DFT results

| Crystal | System | Theory | Remark | Result |
|---|---|---|---|---|
| gas-phase reaction Te(nPr)2 → Te(nPr) + nPr | - | a collision-limit estimate on CCSD(T)//PBE0-D3(BJ) | not checked against measurements | log₁₀ of the upper-bound high-pressure-limit rate coefficient in s⁻¹ at 200 °C -4.2; log₁₀ of the upper-bound high-pressure-limit rate coefficient in s⁻¹ at 300 °C 0.1; log₁₀ of the upper-bound high-pressure-limit rate coefficient in s⁻¹ at 400 °C 3.1 |
| the gas-phase reaction Si(CH2tBu)F3 → SiF3 + CH2tBu | - | a collision-limit estimate on PBE0-D3(BJ) | not checked against measurements | log₁₀ of the upper-bound high-pressure-limit rate coefficient in s⁻¹ at 200 °C -23.8; log₁₀ of the upper-bound high-pressure-limit rate coefficient in s⁻¹ at 300 °C -16.1; log₁₀ of the upper-bound high-pressure-limit rate coefficient in s⁻¹ at 400 °C -10.8 |
| gas-phase reaction Zr(NMe2)3(acac) → Zr(NMe2)3 + acac | acac: acetylacetonato | a collision-limit estimate on ωB97M-V//PBE0-D3(BJ) | not checked against measurements | log₁₀ of the upper-bound high-pressure-limit rate coefficient in s⁻¹ at 200 °C -35.3; log₁₀ of the upper-bound high-pressure-limit rate coefficient in s⁻¹ at 300 °C -25.5; log₁₀ of the upper-bound high-pressure-limit rate coefficient in s⁻¹ at 400 °C -18.6 |
| gas-phase reaction Ag(OH) → Ag + OH | - | a collision-limit estimate on r²SCAN-D4//PBE0-D3(BJ) | not checked against measurements | log₁₀ of the upper-bound high-pressure-limit rate coefficient in s⁻¹ at 200 °C -10.1; log₁₀ of the upper-bound high-pressure-limit rate coefficient in s⁻¹ at 300 °C -5.7; log₁₀ of the upper-bound high-pressure-limit rate coefficient in s⁻¹ at 400 °C -2.5 |
| gas-phase reaction GeH2(NHMe2) → GeH2 + HNMe2 | - | a collision-limit estimate on PBE0-D3(BJ) | not checked against measurements | log₁₀ of the upper-bound high-pressure-limit rate coefficient in s⁻¹ at 200 °C 4.2; log₁₀ of the upper-bound high-pressure-limit rate coefficient in s⁻¹ at 300 °C 6.5; log₁₀ of the upper-bound high-pressure-limit rate coefficient in s⁻¹ at 400 °C 8.1 |
| gas-phase reaction TiH → Ti + H | - | a collision-limit estimate on PBE0-D3(BJ) | not checked against measurements; a ground state's spin is unsure | log₁₀ of the upper-bound high-pressure-limit rate coefficient in s⁻¹ at 200 °C -12.9; log₁₀ of the upper-bound high-pressure-limit rate coefficient in s⁻¹ at 300 °C -8.0; log₁₀ of the upper-bound high-pressure-limit rate coefficient in s⁻¹ at 400 °C -4.6 |
| gas-phase reaction In(dmp)3 → In(dmp)2 + dmp | dmp: 3-dimethylaminopropyl | a collision-limit estimate on ωB97M-V//PBE0-D3(BJ) | not checked against measurements | log₁₀ of the upper-bound high-pressure-limit rate coefficient in s⁻¹ at 200 °C -8.7; log₁₀ of the upper-bound high-pressure-limit rate coefficient in s⁻¹ at 300 °C -3.3; log₁₀ of the upper-bound high-pressure-limit rate coefficient in s⁻¹ at 400 °C 0.5 |
| gas-phase reaction B(CH2Ph)Cl2 → BCl2 + CH2Ph | - | a collision-limit estimate on ωB97M-V//PBE0-D3(BJ) | not checked against measurements | log₁₀ of the upper-bound high-pressure-limit rate coefficient in s⁻¹ at 200 °C -23.8; log₁₀ of the upper-bound high-pressure-limit rate coefficient in s⁻¹ at 300 °C -16.2; log₁₀ of the upper-bound high-pressure-limit rate coefficient in s⁻¹ at 400 °C -10.8 |
| gas-phase reaction ZrF4(NCMe) → ZrF4 + MeCN | NCMe: acetonitrile | a collision-limit estimate on CCSD(T)//PBE0-D3(BJ) | not checked against measurements | log₁₀ of the upper-bound high-pressure-limit rate coefficient in s⁻¹ at 200 °C 8.6; log₁₀ of the upper-bound high-pressure-limit rate coefficient in s⁻¹ at 300 °C 10.0; log₁₀ of the upper-bound high-pressure-limit rate coefficient in s⁻¹ at 400 °C 11.0 |
| the gas-phase reaction AlEt3(AsH3) → AlEt3 + AsH3 | - | a collision-limit estimate on PBE0-D3(BJ) | not checked against measurements | log₁₀ of the upper-bound high-pressure-limit rate coefficient in s⁻¹ at 200 °C 12.6 |
| the gas-phase reaction SeHPh → SeH + Ph | - | a collision-limit estimate on ωB97M(2)//PBE0-D3(BJ) | not checked against measurements | log₁₀ of the upper-bound high-pressure-limit rate coefficient in s⁻¹ at 200 °C -17.8; log₁₀ of the upper-bound high-pressure-limit rate coefficient in s⁻¹ at 300 °C -11.7; log₁₀ of the upper-bound high-pressure-limit rate coefficient in s⁻¹ at 400 °C -7.4 |
| gas-phase reaction Cr(vtms)(CO)5 → Cr(vtms)(CO)4 + CO | vtms: vinyltrimethylsilane | a collision-limit estimate on r²SCAN-D4//PBE0-D3(BJ) | not checked against measurements | log₁₀ of the upper-bound high-pressure-limit rate coefficient in s⁻¹ at 200 °C 2.5; log₁₀ of the upper-bound high-pressure-limit rate coefficient in s⁻¹ at 300 °C 5.1; log₁₀ of the upper-bound high-pressure-limit rate coefficient in s⁻¹ at 400 °C 7.0 |
| gas-phase reaction Zn(NHMe)2 → Zn(NHMe) + NHMe | - | a collision-limit estimate on ωB97M(2)//PBE0-D3(BJ) | not checked against measurements | log₁₀ of the upper-bound high-pressure-limit rate coefficient in s⁻¹ at 200 °C -16.8; log₁₀ of the upper-bound high-pressure-limit rate coefficient in s⁻¹ at 300 °C -10.5; log₁₀ of the upper-bound high-pressure-limit rate coefficient in s⁻¹ at 400 °C -6.1 |
| the gas-phase reaction Ru(C2Me2)(CO)4 → Ru(CO)4 + butyne | C2Me2: 2-butyne, butyne: 2-butyne | a collision-limit estimate on PBE0-D3(BJ) | not checked against measurements | log₁₀ of the upper-bound high-pressure-limit rate coefficient in s⁻¹ at 200 °C 6.7; log₁₀ of the upper-bound high-pressure-limit rate coefficient in s⁻¹ at 300 °C 8.8; log₁₀ of the upper-bound high-pressure-limit rate coefficient in s⁻¹ at 400 °C 10.3 |
| gas-phase reaction Hf(OMe)4(py) → Hf(OMe)4 + pyridine | py: pyridine | a collision-limit estimate on r²SCAN-D4//PBE0-D3(BJ) | not checked against measurements | log₁₀ of the upper-bound high-pressure-limit rate coefficient in s⁻¹ at 200 °C 11.1; log₁₀ of the upper-bound high-pressure-limit rate coefficient in s⁻¹ at 300 °C 12.3; log₁₀ of the upper-bound high-pressure-limit rate coefficient in s⁻¹ at 400 °C 13.1 |
| gas-phase reaction B(SMe)3 → B(SMe)2 + SMe | - | a collision-limit estimate on ωB97M-V//PBE0-D3(BJ) | not checked against measurements | log₁₀ of the upper-bound high-pressure-limit rate coefficient in s⁻¹ at 200 °C -25.9; log₁₀ of the upper-bound high-pressure-limit rate coefficient in s⁻¹ at 300 °C -18.0; log₁₀ of the upper-bound high-pressure-limit rate coefficient in s⁻¹ at 400 °C -12.4 |